Simulation summary

Within r²SCAN, a Zn atom (bonded to 4 O; 2.83 Å from the defect) at an O vacancy (charge +2; the missing O was bonded to 1 In, 1 Ga and 2 Zn; nearest metals Ga at 2.4 Å, In at 2.5 Å, Zn at 2.5 Å, Zn at 2.8 Å and Ga at 3.2 Å) in low-density non-crystalline InGaZnO4 (mass density 5.53 g/cm³) (remark: such values missed their lab check; a learned potential made the glass) is found to have a quadrupole coupling C_Q of ⁶⁷Zn of -26.2 MHz and a field-gradient asymmetry η of 0.23.

Within r²SCAN, a Zn atom (bonded to 4 O; 3.90 Å from the defect) at interstitial H (charge -1; as H on metal; nearest metals Zn at 1.7 Å, Zn at 1.7 Å, In at 2.6 Å, Zn at 2.8 Å and Zn at 3.0 Å) in a-In-Zn-O (cation ratio In:Zn = 1:3) (remark: such values missed their lab check; a learned potential made the glass; usually not the lowest form at this charge; includes a lasting rearrangement of the glass) is found to have a quadrupole coupling C_Q of ⁶⁷Zn of 18.8 MHz and a field-gradient asymmetry η of 0.44.

Within LAK on r2SCAN geometries, a Zn atom (bonded to 4 O; 3.54 Å from the defect) at an O vacancy holding one H (charge -1; as H on metal; the missing O was bonded to 1 In, 1 Ga and 2 Zn; nearest metals Zn at 2.0 Å, Ga at 2.0 Å, In at 2.1 Å, Zn at 2.3 Å and Zn at 3.4 Å) in amorphous 1:1:2 indium-gallium-zinc oxide (remark: such values missed their lab check; a learned potential made the glass; it may ionize in a larger cell; metals trap two of the electrons, and in HSE06 such forms are almost never as stable as charge +1) is found to have a quadrupole coupling C_Q of ⁶⁷Zn of 26.2 MHz.

Within r2SCAN with semicore states, a Zn atom (bonded to 4 O at 1.88 to 2.04 Å) in amorphous 2:1:2 indium-gallium-zinc oxide (pristine, quenched model 2) (remark: such values missed their lab check; a learned potential made the glass) is found to have a quadrupole coupling C_Q of ⁶⁷Zn of -23.0 MHz.

Within LAK on r2SCAN geometries, a Zn atom (bonded to 4 O at 1.98 to 2.09 Å) in amorphous 1:3:6 indium-gallium-zinc oxide (pristine, quenched model 2) (remark: such values missed their lab check; a learned potential made the glass) is found to have a quadrupole coupling C_Q of ⁶⁷Zn of 28.5 MHz.

A Zn atom (bonded to 5 O; 3.53 Å from the defect) at an O vacancy (charge 0; the missing O was bonded to 1 In, 1 Ga and 2 Zn; nearest metals Zn at 1.7 Å, In at 1.7 Å, Ga at 2.0 Å, Zn at 2.4 Å and Zn at 3.5 Å) in amorphous In-Ga-Zn oxide (In:Ga:Zn = 2:1:3) was studied in HSE06 on r2SCAN geometries (remark: such values missed their lab check; a learned potential made the glass; it may ionize in a larger cell; includes a lasting rearrangement of the glass; the sign means little, as η is near 1), where its quadrupole coupling C_Q of ⁶⁷Zn equals -11.2 MHz.

A Zn atom (bonded to 4 O; 2.92 Å from the defect) at an O vacancy holding two H (charge +2; as one H on metal and a hydroxyl; the missing O was bonded to 4 Zn; nearest metals Zn at 2.1 Å, Zn at 2.2 Å, Zn at 2.3 Å, Zn at 2.8 Å and Zn at 3.7 Å) in a-Ga-Zn-O (cation ratio Ga:Zn = 1:5) was studied in HSE06 on r2SCAN geometries (remark: such values missed their lab check; a learned potential made the glass; the sign means little, as η is near 1), where its quadrupole coupling C_Q of ⁶⁷Zn equals -5.8 MHz.

A Zn atom (neighbours O at 1.88, 1.90 and 1.90 Å; nearest metal Zn at 2.90 Å; 2.54 Å from the defect) at an O vacancy (charge +2; the missing O was bonded to 2 In and 2 Zn; nearest metals In at 2.4 Å, Zn at 2.5 Å, Zn at 2.5 Å, In at 2.7 Å and Zn at 3.0 Å) in amorphous 5:1:3 indium-gallium-zinc oxide was studied in HSE06 on r2SCAN geometries (remark: such values missed their lab check; a learned potential made the glass), where its quadrupole coupling C_Q of ⁶⁷Zn equals 56.5 MHz and its field-gradient asymmetry η equals 0.06.

A Zn atom (bonded to 4 O at 1.94 to 1.99 Å) (the lower in coupling of 2 such) in amorphous 1:1:4 indium-gallium-zinc oxide (pristine, quenched model 3) was studied in HSE06 on r2SCAN geometries (remark: such values missed their lab check; a learned potential made the glass; the sign means little, as η is near 1), where its quadrupole coupling C_Q of ⁶⁷Zn equals -12.3 MHz.

Within LAK on r2SCAN geometries, a Zn atom (bonded to 5 O; 2.51 Å from the defect) at interstitial H (charge +1; as a hydroxyl; nearest metals Zn at 2.2 Å, Zn at 2.4 Å, Zn at 2.5 Å, In at 2.6 Å and In at 2.7 Å) in amorphous In-Zn oxide (In:Zn = 1:1) (remark: such values missed their lab check; a learned potential made the glass; includes a lasting rearrangement of the glass) is found to have a quadrupole coupling C_Q of ⁶⁷Zn of 11.9 MHz.

Within LAK on r2SCAN geometries, a Zn atom (bonded to 4 O; 3.75 Å from the defect) at interstitial H (charge -1; as a hydroxyl; nearest metals Zn at 2.3 Å, Zn at 2.4 Å, Zn at 2.8 Å, Zn at 2.8 Å and In at 2.8 Å) in amorphous 5:1:6 indium-gallium-zinc oxide (remark: such values missed their lab check; a learned potential made the glass; it may ionize in a larger cell; metals trap two of the electrons, and in HSE06 such forms are almost never as stable as charge +1; includes a lasting rearrangement of the glass) is found to have a quadrupole coupling C_Q of ⁶⁷Zn of 16.5 MHz.